We ran optB88-vdW//rev-vdW-DF2 on the reaction HCOOH* → HCO* + OH* on Ru(0001) precovered with 5.9 CO per nm² (1.02 nm² cell) (remark: not checked against measurements; an adsorbed state may be short-lived) and found that its ΔE_rxn (species adsorbed separately) is -0.35 eV.
When Ti on Si's site next to interstitial C in 4H-SiC (space group P63mc) (in its lowest form at each charge) is calculated with HSE (remark: not checked against measurements), the lowest principal value of the defect elastic dipole, q = -1, Fermi energy at the valence-band maximum (expansion positive) is 13.7 eV, the middle of the three eigenvalues of the elastic dipole P, charge state q = -1, Fermi level pinned at the VBM, P > 0 for expansion is 19.4 eV and the largest elastic dipole eigenvalue at charge -1, Fermi energy at the valence-band maximum (positive if the lattice expands) is 41.2 eV.